{"compound": "YTe3", "space_group": "No. 63", "method": "r2SCAN+rVV10", "E_f [eV atom⁻¹]": -1.1}
{"compound": "Hf3NaCs4H2F19", "space_group": "No. 11", "method": "r²SCAN", "E_f [eV atom⁻¹]": -3.5}
{"compound": "PbLaO2Br", "space_group": "Cmcm", "method": "HSE", "E_f [eV atom⁻¹]": -2.3}
{"compound": "TaPbF7", "space_group": "No. 11", "method": "HSE", "E_f [eV atom⁻¹]": -3.1}
{"compound": "MgBr2", "space_group": "I-42d", "method": "r2SCAN+rVV10", "E_f [eV atom⁻¹]": -1.6, "observed": "MgBr2 (P-3m1): formation enthalpy = -509 kJ/mol"}
{"compound": "LiBa4Nb3O12", "space_group": "P63mc", "method": "r2SCAN+rVV10", "E_f [eV atom⁻¹]": -3.2}
{"compound": "Be4Na7KI16", "space_group": "No. 2", "method": "r2SCAN+rVV10", "E_f [eV atom⁻¹]": -1.1}
{"compound": "PdTeO3", "space_group": "No. 12", "method": "r2SCAN+rVV10", "E_f [eV atom⁻¹]": -0.8}
{"compound": "Sn3InIrRu", "space_group": "No. 25", "method": "r²SCAN", "E_f [eV atom⁻¹]": -0.2}
{"compound": "δ-Y2S3", "method": "r²SCAN", "E_f [eV atom⁻¹]": -2.4, "observed": "formation enthalpy = -1180 kJ/mol (298 K)"}
{"compound": "In4Tl4PtAc2", "space_group": "No. 123", "method": "r²SCAN", "E_f [eV atom⁻¹]": -0.5}
{"compound": "GeClF", "space_group": "No. 14", "method": "r2SCAN+D4", "E_f [eV atom⁻¹]": -1.6}
{"compound": "LaCaSrH7", "space_group": "No. 156", "method": "r²SCAN", "E_f [eV atom⁻¹]": -0.6}
{"compound": "AuBaSi", "space_group": "No. 194", "method": "r²SCAN", "E_f [eV atom⁻¹]": -0.7}
{"compound": "Zn3BaLiAs3", "space_group": "No. 160", "method": "r2SCAN+rVV10", "E_f [eV atom⁻¹]": -0.7}
{"compound": "PtKAs", "space_group": "No. 198", "method": "r²SCAN", "E_f [eV atom⁻¹]": -0.7}